Computed values

At the r2SCAN-D4//ωB97X-D3(BJ) level, the gas-phase ion-pair formation e⁻ + HNEtMe → NEtMe⁺ (rearranged) + H⁻ + e⁻ (parent molecule: ethylmethylamine) (remark: not checked against measurements) shows a reaction threshold energy from thermochemistry at 0 K of 8.38 eV.
According to ωB97M-V//ωB97X-D3(BJ), the gas-phase ion-pair formation e⁻ + n-Si4H10 → SiH3SiH2SiH2⁺ + SiH3⁻ + e⁻ (parent molecule: tetrasilane) (remark: not checked against measurements) has a reaction threshold energy from thermochemistry at 0 K of 8.52 eV.